Computed values

We ran r2SCAN meta-GGA on La2Au4AlSi3 (#115) and found that its electrons per atom (filled shells, Al 3p) is 2.2, its band centre from the Fermi level (filled shells, Al 3p) is -3.71 eV, its electrons per atom (filled shells, Si 3p) is 3.0 and its band centre from the Fermi level (filled shells, Si 3p) is -3.66 eV. We ran r2SCAN meta-GGA on La2Pt8Si (#38) and found that its interband ε2 (0.5 eV) is 54, its interband ε2 (0.75 eV) is 42, its interband ε2 (1 eV) is 40, its interband ε2 (1.25 eV) is 39, its interband ε2 (1.5 eV) is 34 and its interband ε2 (2 eV) is 24. When AcNiRhO6 (P312) is calculated with r²SCAN+U, the distance to the next valence band of its spin is 0.36 eV. We ran r2SCAN meta-GGA on ScFe6Sn6 (P6/mmm) (remark: metallic, and in good metals electrons carry most of the heat) and found that its electronic thermal conductivity by Wiedemann Franz at 300 K (PBEsol) is 5.2 W/(m K), its bulk over shear modulus is 1.64, its longitudinal sound speed is 4.87 km/s, its transverse sound speed is 2.83 km/s, its mean sound speed is 3.14 km/s, its Debye temperature is 363 K and its minimum lattice thermal conductivity is 0.88 W/(m K).